formula & space group & theory & result \\
\hline
CaS₈Si₂Y₂ & Cc & HSE06 hybrid DFT & calculated least direct gap 3.78 eV; calculated band gap with spin-orbit coupling 3.74 eV \\
NaLaGa4S8 & Fddd & r2SCAN meta-GGA & field gradient Vzz (Na) 0.27 ×10²¹ V/m²; field gradient's asymmetry (Na) 0.56; quadrupole coupling size (Na) 0.688 MHz; highest NQR line (Na) 0.362 MHz \\
CaMoSiO5 & C2/c & r2SCAN+U & Neel temperature 60 K; mean field temperature 231 K; Curie Weiss temperature 212 K; magnon bandwidth 120 meV; fastest magnon speed 6.3 km/s; slowest magnon speed 1.1 km/s \\
As₃PSc₈Te₄ & R3̄m & r2SCAN meta-GGA & field gradient Vzz (As) -0.33 ×10²¹ V/m²; field gradient's asymmetry (As) 0.38; quadrupole coupling size (As) 2.51 MHz; highest NQR line (As) 1.28 MHz; field gradient Vzz (P) 0.14 ×10²¹ V/m²; field gradient's asymmetry (P) 0.00 \\
manganese indium chromium oxide MnIn₂CrO₆ & P1 & r2SCAN+U & distance to the next valence band of its spin 0.30 eV \\
Y5Ru4Rh & P4/mmm & r2SCAN meta-GGA & mean Bader charge (Y) 1.52 e; mean Bader charge (Ru) -1.53 e; mean Bader charge (Rh) -1.50 e \\
TaNbRh₂ intermetallic & P4/mmm & r2SCAN meta-GGA & resistivity times mean free path along worst axis 6.37 ×10⁻¹⁶ Ω m² \\
C₁₂H₂₂Br₂MgN₁₀O₆ & P1̄ & r2SCAN+rVV10 & elastic constant (C44) 5.6 GPa; elastic constant (C55) 3.1 GPa; elastic constant (C66) 9.5 GPa; elastic constant (C14) 0.8 GPa; elastic constant (C15) -0.5 GPa; elastic constant (C16) 0.1 GPa \\
calcium gold fluoride CaAu₂F₈ & I422 & r2SCAN meta-GGA & electron mass (in the ab plane) 4.5 m_e; electron mass (along c) 1.3 m_e \\
radium nickel nitride Ra₂NiN₂ & I4/mmm & r2SCAN meta-GGA & field gradient Vzz (N) -2.93 ×10²¹ V/m²; field gradient's asymmetry (N) 0.01; quadrupole coupling size (N) 1.45 MHz; highest NQR line (N) 1.09 MHz \\
calcium platinum germanide Ca₂Pt₂Ge & C2/c & r2SCAN meta-GGA & elastic constant (C46) 6.7 GPa \\
Cs2(N3)Cl & P4/mbm & r2SCAN+rVV10 shifted to the HSE06 gap & onset of direct absorption at 1 per μm 5.54 eV; calculated onset above band gap 0.36 eV; onset of direct absorption at 10 per μm 5.88 eV; direct absorption at 589 nm 0.00 per μm; efficiency of an ideal solar cell 0.5 μm thick by direct absorption 0.0 % \\